Formula, Space group, System, Theory, Result
rhombohedral Sb2Te2S, R-3m, -, r2SCAN+rVV10, lattice thermal conductivity along a at 300 K by the Boltzmann equation in r2SCAN 2.08 W/(m K); lattice thermal conductivity along b at 300 K by the Boltzmann equation in r2SCAN 2.08 W/(m K); lattice thermal conductivity along c at 300 K by the Boltzmann equation in r2SCAN 0.55 W/(m K); free path beyond which half of the heat is carried at 300 K by the Boltzmann equation in r2SCAN 15.5 nm; share of the heat-carrying phonons' scattering that is by four-phonon collisions at 300 K by the Boltzmann equation in r2SCAN 14.0 %; lattice thermal conductivity in its best direction at 300 K by the Boltzmann equation in r2SCAN 2.08 W/(m K)
monoclinic FeTi2O2(PO4)2, P2_1/c, -, r2SCAN+U, energy of formation -2.7 eV/atom
Bi3AsTe6, R3m, -, r2SCAN+rVV10, "lowest optical vibration 12 cm⁻¹; highest vibration at Γ, with the longitudinal shift 175 cm⁻¹"
orthorhombic Ti2VC3, Immm, -, PBEsol with the coupling to phonons, Sommerfeld coefficient γ 7.40 mJ/(mol K²)
orthorhombic Rb2WSe4, Pnma, -, r2SCAN+rVV10, energy of formation -1.0 eV/atom
PdCu8, I4/mmm, -, r²SCAN, volume 12 Å³/atom
monoclinic LiBaB3S6, Cc, (001) surface plane, r2SCAN+rVV10, surface energy 0.3 J/m2
monoclinic Ag2CdGeTe3S, Cm, -, r2SCAN+rVV10, bulk modulus 46 GPa